Simulation summary

According to r2SCAN, Ca2PtZn4Ge3 (P-4m2, tetragonal) has a Drude plasma frequency of 4.40 eV, a root mean square (RMS) electron velocity on the Fermi surface of 7.13 ×10⁵ m/s, a product of resistivity and mean free path of 19.4 ×10⁻¹⁶ Ω m², a lowest plasma frequency ω_p of 2.74 eV, a largest principal plasma frequency of 5.02 eV and a ρλ product along the best axis of 14.9 ×10⁻¹⁶ Ω m².